HSE06 hybrid DFT predicts that a substitutional Ce impurity at the In site in ZnInGaO<sub>4</sub> in R3m (ordered model, charge +1) (remark: its small supercell probably lowers the symmetry) has an on-site force constant of Ce (softest direction) of 11.9 eV/Å², an on-site force constant of Ce (intermediate direction) of 22.4 eV/Å² and an on-site force constant of Ce (stiffest direction) of 22.5 eV/Å².